Calculated properties

V_O–2H complex near the interface of the HfO2/SiO2 stack with Si0.75Ge0.25(001) strained to Si, in amorphous SiO2, 0.9 Å from interface 1, where SiO2 meets the top (001) surface of Si0.75Ge0.25
functional: HSE06
remark: one site in one model
net spin magnetic moment in charge state 0: 0.00 Bohr magnetons

low quartz (silica), F-on-O substitution neighboring a C-on-O substitution (F(O)–C(O)), spin state with total moment 1 μB for defect charge 0 and 0 μB for defect charge -1
functional: HISS
remark: such barriers missed their lab check, and real ones can be far lower
classical electron capture barrier at charge 0 from the configuration coordinate diagram: 1.23 eV
electron capture barrier from Marcus theory (initial charge state 0): 1.23 eV

monoclinic zirconia, Ti-on-Zr substitution neighboring a Ga-on-Zr substitution (Ti(Zr)–Ga(Zr)), charge 0, spin 1/2, about C1 symmetry, nucleus: Ti with 7 O at 1.85 to 2.48 Å, part of the defect, 1.96 Å from the atom with the most spin
functional: PBEsol on HSE06 geometries
remark: transition-metal guests' couplings missed their lab check; a lower, rearranged state exists; the orbital term is left out, and may be large
⁴⁷Ti anisotropic hyperfine coupling b (A∥ = a + 2b): 0.17 MHz

rutile GeO2 (space group P42/mnm), vacancy of Ge, net spin 1 μB at charge -3 and 0 μB at charge -4
functional: r2SCAN
remark: from an extrapolated curve; such barriers missed their lab check, and real ones can be far lower
classical activation energy for hole capture at charge -4, from the CC diagram: 0.35 eV

the aqueous oxidation of the Si-H bond of Si(SiH3)3-H (a cluster model of silicon) by H2O2, 3 further explicit waters, etchant at 1 mol/L, an alternative to the lowest path found, multistep oxidation
functional: ωB97M-V/SMD//B3LYP-D4
remark: this method missed its lab check
effective activation Gibbs energy at 25 °C (maximum rise above the lowest preceding minimum, reactants included): 152.0 kJ/mol

gaseous ZnCl(OCH2CF3), name: chloro(2,2,2-trifluoroethoxo)zinc
functional: binary-encounter-Bethe (BEB) theory on G0W0 levels//ωB97X-D3(BJ)
remark: this method missed its lab check
maximum total electron ionization cross section σ_max: 14.7 Å²

GeSe in the amorphous state, reaction Ge-Ge + HCl → Ge-Cl + H-Ge of one molecule with one Ge-Ge bond, single bond picked as typical, 2.5 Å, attacked Ge with 3 Se and 1 Ge, leaving Ge with 4 Ge, bond angles to it 82°, 107° and 112°
functional: rev-vdW-DF2 on r2SCAN+rVV10 geometries
remark: barely checked against measurements; a learned potential made the glass; other bonds change too; probably about 0.2 eV too low, to judge by coupled cluster on molecules
saddle-point energy (isolated molecule + pristine glass taken as zero): 1.52 eV
activation barrier ΔE‡ referenced to the molecule's most stable precursor state at the bond: 0.93 eV

zinc-blende GaSb (space group F-43m), S on Sb's site, charge +1, atom: Ga with 1 S at 2.54 Å and 3 Sb at 2.67 Å, 2.5 Å from the defect
functional: r2SCAN ΔSCF
remark: such values missed their lab check, which had only other elements; one k-point can split like atoms by about 0.3 eV
Ga 2p binding energy shift with respect to the pristine bulk: 0.59 eV
initial-state contribution to the Ga 2p core-level shift relative to the perfect crystal: 0.51 eV
final-state contribution to the Ga 2p core-level shift relative to the perfect crystal: 0.08 eV

purple plague (AuAl2) (space group Fm-3m), Al vacancy neighboring O at an interstitial site (V(Al)–O(i))
functional: r2SCAN + defect scattering theory
remark: not checked against measurements; a host atom left its site as it relaxed; spin-orbit coupling would change it; only metastable, as the same atoms are lower as a pair
specific residual resistivity (dilute limit): 18.0 μΩ cm per at.%

monoclinic hafnium oxide, Hf vacancy neighboring a W-on-Hf substitution (V(Hf)–W(Hf)), charge -1, spin 1/2, about C1 symmetry, nucleus: W with 7 O at 1.75 to 2.30 Å, part of the defect, 3.67 Å from the atom with the most spin
functional: r2SCAN on HSE06 geometries
remark: this charge is never the stable one
Voronoi atomic spin population ρ: 0.000 electrons

niobium (Nb) (space group Im-3m), self-supporting film (orientation (110), thickness 1.17 nm), 5 atomic planes, ordered array of 6.4 N adatoms per nm² on the upper surface
functional: PBEsol on rescaled r2SCAN geometries
remark: this method missed its lab check on elements' work functions
work function Φ averaged over both faces: 4.61 eV

amorphous In-Ga oxide (In:Ga = 1:1), H atom (neighbours Ga at 1.65 Å (which has 3 O), In at 1.89 Å (4 O); nearest O at 2.80 and 2.82 Å) at an O vacancy holding one H (charge +1; as H on metal; the missing O was bonded to 1 In and 2 Ga; nearest metals Ga at 1.6 Å, In at 2.2 Å, Ga at 2.8 Å, In at 3.4 Å and Ga at 3.6 Å)
functional: HSE06 on r2SCAN geometries
remark: such values missed their lab check, which had only other elements; a learned potential made the glass; includes a lasting rearrangement of the glass
²H quadrupolar coupling constant (C_Q): 0.093 MHz
EFG asymmetry parameter η: 0.10

isolated Pd adatom at the A-type step (square microfacet) of Ag(111)
functional: transition-state theory on RPBE with r2SCAN+rVV10's prefactor
remark: the same calculation in r2SCAN+rVV10 missed its lab check on barriers; only a scale, as the barrier is under 3 kT
k_terrace per path for hopping (T = 25 °C): 2.6e+11 s⁻¹
k_terrace per path for hopping (T = 100 °C): 3.9e+11 s⁻¹
k_terrace per path for hopping (T = 250 °C): 6.2e+11 s⁻¹
k_terrace per path for hopping (T = 400 °C): 8e+11 s⁻¹

Ir(111) with one fcc-bound O atom per four top-layer Ir atoms (2×2 periodicity), C atom (in C4CrO4; bonded to O and Cr, and to 2 Ir of the surface) of reacted Cr(CO)6 (split into C4CrO4 (on Ir), CO2 (with O from the slab, with no bond to the surface) and CO (on Ir)), 0.98 nm⁻² coverage
functional: PBEsol ΔSCF on r2SCAN+rVV10 geometries
remark: not checked against measurements; other products may be lower
C 1s BE shift (adsorbate-free surface WF added, ref. C bound to O and Cr in Cr(CO)6 gas): -2.04 eV

InGaZnO4 in a low-density amorphous state at 5.24 g/cm³, mean spectrum of 8 random O atoms, pristine, quenched model 7, 1 eV broadening, energies calibrated against the measured ZnO peak
functional: LAK with a full core hole on r2SCAN geometries
remark: not checked against measurements; a learned potential made the glass
O K-edge XANES peak cross-section (only peak): 0.97 Mb

SiH4 on Si-terminated NbSi2(10-12) with 16.9 Nb atoms per nm² preadsorbed, slab cell with a surface area of 1.53 nm²
functional: optB88-vdW//rev-vdW-DF2
remark: the same calculation in rev-vdW-DF2 missed its lab check on clean surfaces; the surface itself rearranges; the layer rearranges into a lower form than its reference; an adsorbed state may be short-lived; it may split as it lands; the layer is metastable
adsorption energy E_ads (negative = bound): -2.19 eV

HfOF2 (amorphous), reaction Hf(HCOO)* + F* + HCOOH(g) → Hf(HCOO)2* + HF(g) at a top Hf atom (originally bonded to 6 F), 1.39 nm² slab cell
functional: ωB97M-V//r2SCAN+rVV10
remark: not checked against measurements; a state may be metastable; one site of one small amorphous model
reaction energy of ligand uptake: -0.49 eV

bare β-Si3N4(0001), reaction ZrCl4 → ZrCl3* + Cl* (dissociative adsorption), A_cell = 1.50 nm²
functional: rev-vdW-DF2//r2SCAN+rVV10
remark: r2SCAN+rVV10 missed its lab check on barriers; a higher saddle may lie on the way; other bonds change too
activation energy Ea measured from the adsorbed state: 1.86 eV
E(TS) − E(separated reactants): -3.65 eV
Ea (reverse): 1.93 eV

Hf–O bond cleavage of the Hf(OH)3–OAl(OH)2(H2O) cluster (a doped/mixed HfO2 model) by HF2⁻ in water, pathway with the entering group first bound to the metal, at 1 M etchant with 3 more explicit waters
functional: ωB97M-V/C-PCM//B3LYP-D4
remark: this method missed its lab check; the change with temperature is unreliable; the metal has fewer neighbors than in many solids, so may react far more easily than its film; the metal may hold too few waters; ωB97M-V's barriers on metals are below measured ones; forms with a further bridge, which can be much lower, were left out
lg(k/s⁻¹) per bond from Eyring theory at 80 °C and c(etchant) = 1 mol/L: 6.8

Si-Si bond cleavage in Si(SiH3)(OH)2-SiH3 (a cluster model of silicon) by OH⁻ in aqueous solution, 6 additional explicit water molecules, 1 M etchant, associative mechanism
functional: PBE0-D3(BJ)/SMD//B3LYP-D4
remark: this method missed its lab check; the change with temperature is unreliable
lg(k/s⁻¹) per bond from Eyring theory at 80 °C and c(etchant) = 1 mol/L: 3.9

amorphous indium aluminum zinc oxide (In:Al:Zn = 3:1:2 in atomic ratio) with interstitial hydrogen, realization no. 6 of the 154-atom cell
functional: HISS
remark: a learned potential made the glass; not checked against measurements
charge transition level ε(+1/-1) below the CBM using the lowest-energy site of each charge state (-1 state restricted to the hydride): -0.47 eV
defect level +1/-1 below EC (positive = below the CBM), with each charge state at its minimum-energy site: -0.16 eV

α-AlF3(11-20), reaction Al(NMe2)2* + F* → Al vacancy + AlF(NMe2)2(g) at a top Al atom (originally bonded to 5 F), 1.39 nm² cell
functional: rev-vdW-DF2//r2SCAN+rVV10
remark: not checked against measurements; a state may be metastable
etch product desorption energy: 3.86 eV

B4C (space group Cm), Cl on C's site, on the 2a site with 4 B neighbours at a mean 1.56 Å
functional: DD-RSH-CAM
luminescence band width at 300 K for capture of an electron by the defect with charge +3: 0.31 eV

CH3CHOH on PF3/Ru(0001) at a precoverage of 2.9 PF3/nm², slab cell with a surface area of 1.02 nm²
functional: rev-vdW-DF2
intra-adsorbate O–H bond length: 0.98 angstrom

HF2⁻-mediated Si–O bond scission in the SiGe model cluster Si(GeH3)3-OH in water, 3 additional explicit water molecules, 1 M etchant, associative mechanism
functional: r2SCAN-D4/SMD//B3LYP-D4
remark: this method missed its lab check
effective activation Gibbs energy at 25 °C (maximum rise above the lowest preceding minimum, reactants included): 46.5 kJ/mol
lg(k/s⁻¹) per bond from Eyring theory at 25 °C and c(etchant) = 1 mol/L: 4.7

zinc oxide (ZnO), Zn vacancy neighboring an Ag-on-Zn substitution (V(Zn)–Ag(Zn)), spin state with total moment 1 μB for defect charge -2 and 0 μB for defect charge -3
functional: DD-r2SCAN + one-dimensional multiphonon theory with HSE06 coupling
remark: the pair isn't bound at some charges; such values missed their lab check badly, and real capture can be far faster
direct NMP electron capture cross section, 300 K, charge state -2: 4.3e-18 cm²

oxidative attack of aqueous ClO⁻ on the Ge–Si bond of the Ge(SiH3)3–SiH3 cluster model of SiGe, 3 additional explicit water molecules, 1 M etchant, stepwise oxidation
functional: ωB97M-V/SMD//B3LYP-D4
remark: this method missed its lab check; only the oxidant's O transfer was searched, and its Cl transfer may be much faster; ωB97M-V's barriers for Ge and SiGe are far above those from measured etch rates
effective activation Gibbs energy at 25 °C (maximum rise above the lowest preceding minimum, reactants included): 51.6 kJ/mol
lg(k/s⁻¹) per bond from Eyring theory at 25 °C and c(etchant) = 1 mol/L: 3.8
log_10 of the per-bond second-order Eyring rate constant (M⁻¹ s⁻¹) at 25 °C in the dilute limit: 3.8

amorphous In-Ga-Zn-O (In:Ga:Zn = 1:1:2), O atom (neighbours Ga at 1.86 Å (which has 4 O), Zn at 2.00 Å (4 O), Zn at 2.04 Å (5 O), Zn at 2.09 Å (5 O)), pristine, quenched model 6, 1 eV broadening, energies calibrated against the measured ZnO peak
functional: r2SCAN with half a core hole
remark: not checked against measurements; a learned potential made the glass
O K-edge XANES peak cross-section (only peak): 1.26 Mb

Ge(110) terminated with 1 ML H (one per top Ge atom) and carrying an extra 4.4 H/nm², removal of one surface atom as GeH4(g), 1.36 nm² slab cell
functional: RPBE//r2SCAN+rVV10
remark: not checked against measurements; a rebuilt layer, which a real surface needn't reach; an upper bound
energy required for removal at the least strongly held site found, any ligands being taken from the surface: 0.03 eV

p(2×2)-reconstructed Si(100) slab (initially adsorbate-free, tilted dimers) with H added at a surface density of 8.5 nm⁻², recoil ejection of H from the surface, outermost H atom with 1 H-Si bond to the surface, recoil along the outward surface normal, 1.18 nm² cell, 0 K
functional: r2SCAN
remark: this method missed its lab check on differences between elements' cohesive energies
energy to remove a neutral H atom to infinity without relaxation: 3.50 eV

cubic scandium oxide, Sc vacancy neighboring a N-on-O substitution (V(Sc)–N(O)), charge -3, C1 symmetry, local vibrational mode: the only one found about its light atoms, mainly a stretch of Sc-N
functional: r2SCAN
remark: its lab check passed, but had no case like this; the defect has a further local mode, which wasn't calculated; may lie within the host's longitudinal optical band
harmonic ¹⁴N → ¹⁵N isotope shift for the defect N atom: -5.4 cm⁻¹

a single Al adatom at a close-packed step of Au(100)
functional: transition-state theory on RPBE with r2SCAN+rVV10's prefactor
remark: the same calculation in r2SCAN+rVV10 missed its lab check on barriers; a lower route may have been missed; a lower site may have been missed
k_edge per path for hopping along the step foot (T = 25 °C): 520 s⁻¹
k_edge per path for hopping along the step foot (T = 100 °C): 56000 s⁻¹
k_edge per path for hopping along the step foot (T = 250 °C): 1.2e+07 s⁻¹
k_edge per path for hopping along the step foot (T = 400 °C): 2.3e+08 s⁻¹